Within r²SCAN + SOC, electron transport in ScNiSi3 (Cmmm) (remark: The undoped crystal's own electrons and holes change the coefficient by 10 μV/K or more up to 10²¹ per cm³ at 300 K, up to 10²¹ at 600 K and up to 10²¹ at 900 K, and the second set's often at heavier doping and lower temperature too. Those values, of which some even have their sign reversed, hang on the overlap, and on giving electrons and holes the same relaxation time) is found to have a Seebeck coefficient S at T = 900 K and doping concentration 1e+18 cm⁻³ of 9 μV/K, a Seebeck coefficient S at T = 900 K and doping concentration 1e+19 cm⁻³ of 9 μV/K and a Seebeck coefficient S at T = 900 K and doping concentration 1e+20 cm⁻³ of 9 μV/K. Within r²SCAN+U, cobalt(II) metaphosphate (C2/c) (at a temperature of 600 K) is found to have a heat-carrier mean free path (median) of 3.4 nm, a median group speed of heat-conducting phonon modes of 2.5 km/s and a median τ_ph (heat carriers) of 1.5 ps. SiGe(110)/CuGaSe2(110) was studied in r²SCAN+rVV10 (remark: not checked against measurements), where its VBO (SiGe − CuGaSe2) equals 0.33 eV and its CBO (SiGe − CuGaSe2) equals 0.44 eV. The 197Au Mössbauer spectrum of AuIrS2 (R-3m) was studied in DFT-r2SCAN, where its nuclear quadrupole splitting of Au equals -5.22 mm/s, its main component V_zz of the EFG tensor at Au equals -49.3 ×10²¹ V/m² and its η_Q(Au) equals 0.00. Within r²SCAN+U+rVV10 shifted to the HSE06 gap, K6Co3Cl14 (P1) is found to have a calculated absorption onset relative to the band gap of 0.44 eV, a direct absorption edge (α = 10 μm⁻¹) of 2.75 eV, a linear absorption coefficient (direct transitions, 589 nm) of 2.6 per μm and a theoretical maximum power conversion efficiency of a 0.5 μm thick solar cell from direct absorption of 17.5 %. Zr3CoIr (C2/m) was studied in DFT-r2SCAN, where its mean spins by Hirshfeld partitioning (Co) equals 0.49 μB. Within r²SCAN+rVV10, Np(HPO3)2 (P-3m1) is found to have a first-neighbor distance r(H–P) of 1.40 angstrom, a first-neighbor distance r(P–O) of 1.52 angstrom and a first-neighbor distance r(Np–O) of 2.22 angstrom. The (N_O–Si_Al) defect complex in rhombohedral lanthanum aluminum oxide was studied in DFT-HSE06, where its (+4/+1) charge transition level above the VBM equals 1.26 eV, its (+4/+1) charge transition level below the CBM equals 4.20 eV, its (+1/0) charge transition level above the VBM equals 1.72 eV and its (+1/0) charge transition level below the CBM equals 3.75 eV. Within HSE06 + SOC, beta-dipotassium ditelluride is found to have a σ_c/τ (undoped, 900 K) of 0.0037 ×10¹⁸ per Ω m s. Rh2UO6 (P4_2/mnm) was studied in HSE06 + SOC (remark: The electrons are so heavy that they may hop rather than move in bands, which the calculation assumes), where its 900 K thermoelectric power (TEP) without doping equals 863 μV/K. Y2Sc4S9 (P-3c1) was studied in DFT-r2SCAN, where its Fröhlich polaron constant α of conduction electrons equals 2.28, its binding energy of the electron polaron equals 106 meV, its electron polaron effective mass equals 2.9 m0 and its polaron-renormalised hole mass equals 1.0 m0. Within DFT-r2SCAN, a V_Co⁰ center in spinel nickel cobalt sulphide (Co-rich conditions) (remark: ends as Ni on Co's site beside a vacancy of Ni) is found to have a Δμ_tot of 0.0 μ_B.